DFT results

Crystal  lab value  Theory  Calculated band gap [eV]
chalcopyrite CuAlS2  band gap 3.5 eV (chalcopyrite, 298 K)  HISS  3.63